DFT results

trigonal AlMoSi [P3$_1$12] / r2SCAN / formation energy -0.4 eV per atom